Relaxed structures from a DFT study of ZrCl4 adsorbed on bare Au(111)

They can include metastable forms and reference structures, such as a clean host or a free molecule. Learned potentials proposed many of the starting structures, and made any amorphous part.

A slab (Au64Cl4Zr), relaxed in r2SCAN+rVV10 with the first 32 atoms held:
69
Lattice="11.5975 0 0 -5.7987 10.0437 0 0 0 28" pbc="T T F"
Au 0 1.674 5
Au 2.899 1.674 5
Au 5.799 1.674 5
Au 8.698 1.674 5
Au -1.45 4.185 5
Au 1.45 4.185 5
Au 4.349 4.185 5
Au 7.248 4.185 5
Au -2.899 6.696 5
Au 0 6.696 5
Au 2.899 6.696 5
Au 5.799 6.696 5
Au -4.349 9.207 5
Au -1.45 9.207 5
Au 1.45 9.207 5
Au 4.349 9.207 5
Au 1.45 0.837 7.367
Au 4.349 0.837 7.367
Au 7.248 0.837 7.367
Au 10.148 0.837 7.367
Au 0 3.348 7.367
Au 2.899 3.348 7.367
Au 5.799 3.348 7.367
Au 8.698 3.348 7.367
Au -1.45 5.859 7.367
Au 1.45 5.859 7.367
Au 4.349 5.859 7.367
Au 7.248 5.859 7.367
Au -2.899 8.37 7.367
Au 0 8.37 7.367
Au 2.899 8.37 7.367
Au 5.799 8.37 7.367
Au 2.845 0.032 9.728
Au 5.731 0.033 9.732
Au 8.649 0.036 9.708
Au 11.552 0.033 9.727
Au 1.391 2.533 9.733
Au 4.286 2.548 9.717
Au 7.188 2.55 9.702
Au 10.103 2.535 9.729
Au -0.054 5.05 9.706
Au 2.847 5.052 9.71
Au 5.744 5.061 9.718
Au 8.637 5.055 9.704
Au -1.512 7.572 9.729
Au 1.4 7.564 9.712
Au 4.301 7.561 9.711
Au 7.187 7.578 9.719
Au 2.828 1.732 12.128
Au 8.585 1.726 12.079
Au -0.108 1.761 12.098
Au 5.726 1.756 12.096
Au 4.267 4.245 12.104
Au 7.157 4.237 12.108
Au -1.544 4.263 12.085
Au 1.38 4.256 12.094
Au -3.003 6.716 12.083
Au -0.059 6.731 12.076
Au 2.829 6.738 12.111
Au 5.714 6.747 12.125
Au 1.394 9.25 12.087
Au 4.252 9.235 12.079
Au -1.491 9.267 12.095
Au -4.426 9.238 12.152
Cl -0.252 1.346 14.716
Cl -1.755 8.9 14.721
Zr 1.929 0.156 14.754
Cl 3.044 2.086 15.494
Cl -4.71 8.761 16.387

A slab (Au64Cl4Zr), relaxed in r2SCAN+rVV10 with the first 32 atoms held:
69
Lattice="11.5975 0 0 -5.7987 10.0437 0 0 0 28" pbc="T T F"
Au 0 1.674 5
Au 2.899 1.674 5
Au 5.799 1.674 5
Au 8.698 1.674 5
Au -1.45 4.185 5
Au 1.45 4.185 5
Au 4.349 4.185 5
Au 7.248 4.185 5
Au -2.899 6.696 5
Au 0 6.696 5
Au 2.899 6.696 5
Au 5.799 6.696 5
Au -4.349 9.207 5
Au -1.45 9.207 5
Au 1.45 9.207 5
Au 4.349 9.207 5
Au 1.45 0.837 7.367
Au 4.349 0.837 7.367
Au 7.248 0.837 7.367
Au 10.148 0.837 7.367
Au 0 3.348 7.367
Au 2.899 3.348 7.367
Au 5.799 3.348 7.367
Au 8.698 3.348 7.367
Au -1.45 5.859 7.367
Au 1.45 5.859 7.367
Au 4.349 5.859 7.367
Au 7.248 5.859 7.367
Au -2.899 8.37 7.367
Au 0 8.37 7.367
Au 2.899 8.37 7.367
Au 5.799 8.37 7.367
Au 2.845 0.032 9.713
Au 5.74 0.032 9.713
Au 8.64 0.035 9.716
Au 11.541 0.035 9.716
Au 1.392 2.543 9.716
Au 4.292 2.546 9.72
Au 7.192 2.542 9.716
Au 10.091 2.544 9.719
Au -0.059 5.055 9.716
Au 2.84 5.054 9.72
Au 5.743 5.055 9.72
Au 8.643 5.056 9.715
Au -1.506 7.568 9.713
Au 1.394 7.565 9.72
Au 4.292 7.568 9.72
Au 7.19 7.565 9.721
Au -0.084 1.723 12.108
Au 2.813 1.719 12.097
Au 5.719 1.718 12.096
Au 8.615 1.724 12.108
Au -1.533 4.233 12.108
Au 1.357 4.229 12.099
Au 4.265 4.236 12.1
Au 7.174 4.229 12.096
Au -2.977 6.744 12.096
Au -0.088 6.744 12.098
Au 2.815 6.745 12.101
Au 5.711 6.742 12.103
Au -4.43 9.261 12.096
Au -1.532 9.255 12.104
Au 1.364 9.261 12.098
Au 4.265 9.266 12.098
Cl 4.398 3.664 15.226
Cl 2.403 7.032 15.232
Cl 6.32 7.084 15.229
Zr 4.377 5.925 15.815
Cl 4.38 5.923 18.129

A slab (Au64Cl4Zr), relaxed in r2SCAN+rVV10 with the first 32 atoms held:
69
Lattice="11.5975 0 0 -5.7987 10.0437 0 0 0 28" pbc="T T F"
Au 0 1.674 5
Au 2.899 1.674 5
Au 5.799 1.674 5
Au 8.698 1.674 5
Au -1.45 4.185 5
Au 1.45 4.185 5
Au 4.349 4.185 5
Au 7.248 4.185 5
Au -2.899 6.696 5
Au 0 6.696 5
Au 2.899 6.696 5
Au 5.799 6.696 5
Au -4.349 9.207 5
Au -1.45 9.207 5
Au 1.45 9.207 5
Au 4.349 9.207 5
Au 1.45 0.837 7.367
Au 4.349 0.837 7.367
Au 7.248 0.837 7.367
Au 10.148 0.837 7.367
Au 0 3.348 7.367
Au 2.899 3.348 7.367
Au 5.799 3.348 7.367
Au 8.698 3.348 7.367
Au -1.45 5.859 7.367
Au 1.45 5.859 7.367
Au 4.349 5.859 7.367
Au 7.248 5.859 7.367
Au -2.899 8.37 7.367
Au 0 8.37 7.367
Au 2.899 8.37 7.367
Au 5.799 8.37 7.367
Au 2.841 0.031 9.71
Au 5.743 0.033 9.716
Au 8.647 0.026 9.72
Au 11.543 0.027 9.716
Au 1.392 2.531 9.735
Au 4.292 2.541 9.715
Au 7.19 2.542 9.704
Au 10.098 2.532 9.724
Au -0.054 5.052 9.709
Au 2.846 5.051 9.712
Au 5.739 5.056 9.72
Au 8.636 5.063 9.725
Au -1.514 7.568 9.733
Au 1.397 7.563 9.713
Au 4.294 7.559 9.709
Au 7.19 7.561 9.719
Au -0.109 1.745 12.093
Au 2.843 1.724 12.115
Au 5.719 1.722 12.116
Au 8.586 1.711 12.088
Au -1.528 4.23 12.082
Au 1.381 4.243 12.093
Au 4.26 4.228 12.107
Au 7.143 4.208 12.093
Au -2.977 6.7 12.091
Au -0.061 6.74 12.088
Au 2.81 6.736 12.115
Au 5.688 6.73 12.111
Au 1.365 9.247 12.104
Au 4.251 9.226 12.096
Au -4.412 9.256 12.088
Au -1.513 9.277 12.101
Cl 0.018 1.288 14.727
Cl -3.144 7.129 14.729
Zr -4.494 9.211 14.846
Cl 5.332 8.101 15.886
Cl 2.951 0.2 16.138

A slab (Au64Cl4Zr), relaxed in rev-vdW-DF2 with the first 32 atoms held:
69
Lattice="11.688 0 0 -5.844 10.1221 0 0 0 28.2184" pbc="T T F"
Au 0 1.687 5.039
Au 2.922 1.687 5.039
Au 5.844 1.687 5.039
Au 8.766 1.687 5.039
Au -1.461 4.218 5.039
Au 1.461 4.218 5.039
Au 4.383 4.218 5.039
Au 7.305 4.218 5.039
Au -2.922 6.748 5.039
Au 0 6.748 5.039
Au 2.922 6.748 5.039
Au 5.844 6.748 5.039
Au -4.383 9.279 5.039
Au -1.461 9.279 5.039
Au 1.461 9.279 5.039
Au 4.383 9.279 5.039
Au 1.461 0.844 7.425
Au 4.383 0.844 7.425
Au 7.304 0.844 7.425
Au 10.227 0.844 7.425
Au 0 3.374 7.425
Au 2.922 3.374 7.425
Au 5.844 3.374 7.425
Au 8.766 3.374 7.425
Au -1.461 5.905 7.425
Au 1.461 5.905 7.425
Au 4.383 5.905 7.425
Au 7.304 5.905 7.425
Au -2.922 8.435 7.425
Au 0 8.435 7.425
Au 2.922 8.435 7.425
Au 5.844 8.435 7.425
Au 2.867 0.031 9.806
Au 5.776 0.032 9.808
Au 8.716 0.035 9.783
Au 11.643 0.033 9.804
Au 1.403 2.552 9.808
Au 4.32 2.567 9.792
Au 7.246 2.568 9.777
Au 10.183 2.554 9.805
Au -0.054 5.089 9.781
Au 2.87 5.091 9.786
Au 5.79 5.099 9.793
Au 8.706 5.093 9.779
Au -1.523 7.631 9.804
Au 1.411 7.623 9.787
Au 4.335 7.62 9.786
Au 7.244 7.637 9.795
Au 2.85 1.744 12.224
Au 8.655 1.738 12.17
Au -0.104 1.769 12.195
Au 5.772 1.767 12.187
Au -1.554 4.293 12.176
Au 1.392 4.287 12.183
Au 4.302 4.276 12.195
Au 7.216 4.269 12.199
Au -3.024 6.77 12.173
Au -0.059 6.783 12.167
Au 2.851 6.791 12.203
Au 5.761 6.798 12.214
Au -1.508 9.338 12.193
Au 1.403 9.322 12.178
Au 4.288 9.307 12.169
Au -4.46 9.312 12.256
Cl -0.214 1.381 14.828
Cl -1.764 9.01 14.835
Zr 1.971 0.198 14.883
Cl 3.081 2.115 15.661
Cl -4.705 8.898 16.541

A slab (Au64Cl4Zr), relaxed in vdW-DF2 with the first 32 atoms held:
69
Lattice="12.3119 0 0 -6.1559 10.6624 0 0 0 29.7248" pbc="T T F"
Au 0 1.777 5.308
Au 3.078 1.777 5.308
Au 6.156 1.777 5.308
Au 9.234 1.777 5.308
Au -1.539 4.443 5.308
Au 1.539 4.443 5.308
Au 4.617 4.443 5.308
Au 7.694 4.443 5.308
Au -3.078 7.109 5.308
Au 0 7.109 5.308
Au 3.078 7.109 5.308
Au 6.156 7.109 5.308
Au -4.617 9.774 5.308
Au -1.539 9.774 5.308
Au 1.539 9.774 5.308
Au 4.617 9.774 5.308
Au 1.539 0.889 7.821
Au 4.617 0.889 7.821
Au 7.694 0.889 7.821
Au 10.773 0.889 7.821
Au 0 3.554 7.821
Au 3.078 3.554 7.821
Au 6.156 3.554 7.821
Au 9.234 3.554 7.821
Au -1.539 6.22 7.821
Au 1.539 6.22 7.821
Au 4.617 6.22 7.821
Au 7.694 6.22 7.821
Au -3.078 8.886 7.821
Au 0 8.886 7.821
Au 3.078 8.886 7.821
Au 6.156 8.886 7.821
Au 3.024 0.035 10.305
Au 6.101 0.035 10.31
Au 9.167 0.036 10.313
Au 12.245 0.037 10.305
Au 1.475 2.703 10.311
Au 4.559 2.701 10.314
Au 7.635 2.699 10.315
Au 10.708 2.702 10.312
Au -0.061 5.365 10.314
Au 3.015 5.365 10.315
Au 6.093 5.358 10.311
Au 9.173 5.359 10.314
Au -1.596 8.026 10.31
Au 1.478 8.029 10.314
Au 4.552 8.028 10.311
Au 7.632 8.023 10.304
Au 2.98 1.835 12.844
Au -3.172 7.154 12.845
Au -4.708 9.822 12.828
Au -1.622 9.824 12.849
Au 4.514 9.823 12.848
Au -0.1 1.832 12.858
Au 6.064 1.827 12.87
Au 9.14 1.828 12.875
Au -1.635 4.493 12.876
Au 1.439 4.496 12.873
Au 4.519 4.493 12.87
Au 7.598 4.489 12.871
Au -0.092 7.156 12.873
Au 2.978 7.158 12.872
Au 6.054 7.152 12.853
Au 1.444 9.824 12.877
Cl 2.926 0.944 16.377
Cl -3.437 7.716 16.382
Cl 5.61 9.835 16.388
Zr -4.454 9.722 17.129
Cl -4.447 9.723 19.49
